formula; symmetry; functional; result
ordered Cs0.5Rb0.5AuSe; Amm2; DFT-r2SCAN; non-SOC r2SCAN band gap 2.07 eV
Sr2NiPt4Ga3; P-4m2; DFT-r2SCAN; "Ni 3d electron count per atom (filled states) 8.9; E_F-referenced center of mass of the occupied Ni 3d partial DOS -1.41 eV; Pt 5d electron count per atom (filled states) 9.1; E_F-referenced center of mass of the occupied Pt 5d partial DOS -3.60 eV; Ga 4s electron count per atom (filled states) 1.4; E_F-referenced center of mass of the occupied Ga 4s partial DOS -6.85 eV"
CoMnPtO6; P-31c; r2SCAN+U; "resistivity–mean free path product along the worst axis 56.4 ×10⁻¹⁶ Ω m²; current spin polarization 100 %"
Ba(O2)3; C2/c; DFT-r2SCAN; "hole effective density of states (Nv) at room temperature 3.8e+19 cm^-3; spacing between the uppermost valence band and the next one of like spin 0.27 eV; energy separation between the spin-up and spin-down valence-band maxima 0.74 eV"
FeIrZn; Cmcm; DFT-r2SCAN; "V_zz at the Fe nucleus 2.63 ×10²¹ V/m²; asymmetry parameter η of the Fe EFG tensor 1; V_zz at the Zn nucleus -5.27 ×10²¹ V/m²; asymmetry parameter η of the Zn EFG tensor 0.97; Zn NQCC (absolute value) 15.5 MHz; highest-frequency Zn NQR line 4.13 MHz"
L10 titanium monoaluminide; -; DFT-r2SCAN; "average volume of titanium atoms by Bader partitioning 12.9 Å3; average volume of aluminum atoms by Bader partitioning 19.2 Å3"
BaAg2MnV2O8; P-3; r2SCAN+U; "magnetic ordering temperature in the mean-field approximation 8.6 K; paramagnetic Curie temperature θ_p 8.5 K"
CuAu4Ge; C2/m; DFT-r2SCAN; theoretical band gap including spin-orbit coupling 0.00 eV